Simulation summary

PBE0 run on ordered Cs0.5K1.5H2SSe in P1 (remark: doubtful: it includes the strain energy of another functional's geometry) finished: mixing enthalpy with respect to P-1 Cs2H2SSe and P-1 K2H2SSe = 13.38 meV per atom